DFT results

We ran ωB97X-D3(BJ) on the gas-phase protolysis MoH2Cp2 + HCOOH → MoH2(HCOO)Cp + CpH (remark: a ground state's spin is unsure) and found that its Mo-O distance (new bond, first product) is 2.17 Å, its Mayer bond index for the Mo-O bond formed in the first product is 0.93 and its Hirshfeld partial charge on the Mo atom of the first product is 0.48 e.
When an inhibitor layer of methoxytrimethylsilane (bound by SiMe3(OMe) + H* → SiC3H9* + CH4O) on amorphous SiO2 with 4.1 OH per nm² (1.45 nm² cell) is calculated with optB88-vdW//r²SCAN+rVV10 (remark: r2SCAN+rVV10 missed its lab check on layers' densities and losses; one patch of a glass that a learned potential made; the slab has a lower form; this layer may not form), the ΔE_rxn per added molecule, 0 → 0.7 nm⁻² is -0.57 eV, the ΔE_rxn per added molecule, 0.7 → 1.4 nm⁻² is -0.59 eV, the ΔE_rxn per added molecule, 1.4 → 2.1 nm⁻² is -0.39 eV, the ΔE_rxn per added molecule, 2.1 → 2.8 nm⁻² is -0.25 eV and the ΔE_rxn per added molecule, 2.8 → 3.4 nm⁻² is 0.13 eV.